Calculated properties

PBEsol run on Fr3CsPt2H4 (Amm2, No. 38) finished: calculated E_gap = 1.29 eV
r2SCAN run on Mg4Cd3O7 (I4/mmm, No. 139) (remark: without LO-TO splitting) finished: top zone-centre optical mode = 680 cm-1
r2SCAN run on NaRhS2 (P-3m1), +1% uniaxial strain along [11-20] finished: lowest zone-center optical phonon frequency (negative if imaginary) = 130.2 cm-1, relative permittivity εr (electronic contribution, averaged over directions) = 9.604, n∞ (orientational average) = 3.099
AFQMC run on BiAlSe3 (R3m, No. 160) finished: E_coh per atom = 3.459 eV per atom
PBEsol run on YZr2N3 (P-3m1) finished: cell volume per atom = 12.5 A^3/atom
HSE06 run on LaInF6 (Fm-3m, No. 225), biaxially strained by +2% in the (001) plane finished: cell volume per atom = 22.2 A^3/atom
AM05 run on Mn7Ir (I4/mmm, No. 139) finished: D(E) averaged from about 0.2 eV below to about 0.2 eV above EF = 2.253 states/eV per atom, spin polarization near the Fermi level = 10.63 %, maximum site-projected spin moment = 2.825 Bohr magnetons
r2SCAN+D3(BJ) run on In2IClBr4 (P1, No. 1) finished: calculated E_gap = 2.69 eV